DFT results

| Crystal | Symmetry | System | Functional | Remark | Result |
|---|---|---|---|---|---|
| InGa2Al3N6 | Cm | - | r2SCAN | - | shortest center-to-vertex distance in the N coordination polyhedron 1.849 Å; maximum first-shell N–neighbour separation r_max 2.156 Å |
| GeSn2N4 | P2_1/m | - | PBEsol | - | shortest center-to-vertex distance in the N coordination polyhedron 1.832 Å; maximum first-shell N–neighbour separation r_max 2.061 Å |
| ZnGeN2 (zinc germanium dinitride) | R3m | 7.5 GPa | PBEsol | doubtful | shortest center-to-vertex distance in the N coordination polyhedron 1.765 Å |
| Sn2Ge3SiN8 | Cm | - | PBEsol | - | shortest center-to-vertex distance in the N coordination polyhedron 1.893 Å; maximum first-shell N–neighbour separation r_max 2.134 Å |